- Ag3NbS4 [P-43m], W on Nb's site: DD-RSH-CAM ε(+/0) − E<sub>v</sub> 1.47 eV, E<sub>c</sub> − ε(+/0) 1.92 eV, ε(0/-) − E<sub>v</sub> 2.81 eV, E<sub>c</sub> − ε(0/-) 0.58 eV
- MnTiSe4 [C2/m]: r2SCAN+rVV10 layer exfoliation energy 20.9 meV/Å^2, energy cost per atom of exfoliating a layer 75 meV per atom, monolayer DOS at E<sub>F</sub> 0.27 per eV per atom, energy overlap between the valence and conduction bands of a single layer 0.44 eV, work function W of the 2D sheet 5.47 eV
- TmMo<sub>6</sub>Se<sub>8</sub> [R-3, rhombohedral], (01-12) slab, Se-terminated, with Se and Mo beneath: r²SCAN isotropic part of the surface stress tensor (positive for tension) 0.9 N/m
- zinc-blende gallium antimonide [F-43m, cubic], Zn dopant on a Ga site, in the growth limit that most favours this defect: r2SCAN+rVV10 with HSE06 band edges defect formation enthalpy with the Fermi energy at midgap -0.20 eV